First-principles data

[PBEsol] Fe2Co2Ni in Imm2 (remark: doubtful: it includes the strain energy of another functional's geometry): energy relative to the composition-weighted average of Fe2Ni3 and Fe2Co3 in their Immm forms = 50.23 meV/atom